{"compound": "C10H8CdCl2I2N2", "space_group": "P21/c", "method": "r²SCAN+rVV10", "elastic constant C11 [GPa]": 19.5, "elastic constant C12 [GPa]": 6.5, "elastic constant C13 [GPa]": 7.5, "elastic constant C22 [GPa]": 22.0, "elastic constant C23 [GPa]": 14.0, "elastic constant C33 [GPa]": 11.4}